Calculated properties

crystal & symmetry & case & theory & remark & result \\
\hline
wurtzite AlN with O on 6.25% of the anion sites and compensating vacancies on 2.08% of the cation sites & - & (0001) film at +2% biaxial strain, Al47N45O3 cell, lowest unconstrained path found for polarization reversal in 48 formula units & HSE06 on r²SCAN+rVV10 geometries & not checked against measurements & ΔE$_{sw}$ (switching barrier) 72.5 meV per formula unit \\
ordered Hf$_{0.5}$Zr$_{0.5}$O$_{2}$ & Pc, No. 7 & Sr$_{\mathrm{Hf}}$ center, overall spin moment 0 μB when the defect charge is 0, 1 μB when it is -1 & HISS & one charge is never the lowest (negative U); this method missed its lab check & charge-state transition level (0/−1) referenced to the VBM 1.94 eV; charge-state transition level (0/−1) under the CBM 4.56 eV \\
Al3 Ni2 & P$\bar{3}$m1, No. 164 & isolated 0.2 nm thick (11$\bar{2}$0) slab, 1 atom thick, at 300 K, current in the [0001] direction & RPBE on rescaled r²SCAN geometries & not checked against measurements & ballistic Landauer conductance per unit width at μ − E$_{F}$ = -0.2 eV 2.84 G₀/nm; ballistic Landauer conductance per unit width at μ − E$_{F}$ = -0.1 eV 3.49 G₀/nm; ballistic Landauer conductance per unit width at μ − E$_{F}$ = +0.1 eV 2.97 G₀/nm; ballistic Landauer conductance per unit width at μ − E$_{F}$ = +0.2 eV 3.29 G₀/nm \\
NF3 adsorbed on a free monolayer of MoS2, with one top S in 16 missing & - & coverage 0.72 per nm², reacted: split into NF2 (unbound) and F (on Mo), 1 F-N bond opened & RPBE-D3//r²SCAN+rVV10 & not checked against measurements; other products may be lower & reactive adsorption energy from the gas (negative if exothermic) -1.49 eV \\
wurtzite GaN & P63mc & F on N's site next to Mn on Ga's site, charge +1, spin 5/2, about Cs symmetry, nucleus: Mn with 3 N at 2.02 to 2.03 Å and 1 F at 2.29 Å, part of the defect and with the most spin & PBEsol on HSE06 geometries & transition-metal guests' couplings missed their lab check; the orbital term is left out, and may be large & ⁵⁵Mn isotropic hyperfine coupling constant -28.8 MHz; ⁵⁵Mn anisotropic hyperfine coupling b (A∥ = a + 2b) -3.62 MHz \\
a 6-atom In cluster on W(110), with half a layer of O in threefold hollows (2×1) & - & lowest form found, unreacted with the surface & DFT-PBEsol & the same calculation in r2SCAN+rVV10 missed its lab check; a larger cell may hold a lower, longer shape; the flat form isn't level & energy per atom to break the cluster up completely into isolated adatoms on the surface 0.02 eV; adatom detachment energy (one atom, final state an isolated adatom) 0.10 eV; average binding energy per atom of the supported cluster, free-atom reference (positive = bound) 2.76 eV; E$_{frag}$ (3 + 3 atoms, fragments adsorbed) -0.36 eV \\
monoclinic ZrO$_{2}$ & - & Pt$_{\mathrm{Zr}}$ center, overall spin moment 1 μB when the defect charge is +1, 0 μB when it is 0 & HSE06 + one-dimensional multiphonon theory & the host also self-traps holes; near or past the s-wave limit, so it only shows fast capture; such values missed their lab check badly, and real capture can be far faster & direct nonradiative multiphonon hole capture cross section at T = 300 K, initial charge state 0 2.4e-14 cm²; direct nonradiative multiphonon hole capture cross section at T = 150 K, initial charge state 0 3.6e-14 cm²; direct nonradiative multiphonon hole capture cross section at T = 450 K, initial charge state 0 1.8e-14 cm²; nonradiative hole capture coefficient at 300 K, direct multiphonon emission, for a centre initially in charge state 0 1.5e-07 cm³/s; local Arrhenius activation energy of the cross-section for capturing a hole at charge 0, near 300 K -0.02 eV \\
an O vacancy with added 2 H near the interface of orthorhombic HfO2(100) on amorphous SiO2 & - & 0.7 Å into the orthorhombic HfO2 from interface 1 & DFT-HSE06 & one site in one model; a metastable level; this method missed its lab check & (+2/+1) charge transition level above the VBM of orthorhombic HfO$_{2}$ 5.05 eV; (+1/0) charge transition level above the VBM of orthorhombic HfO$_{2}$ 3.67 eV \\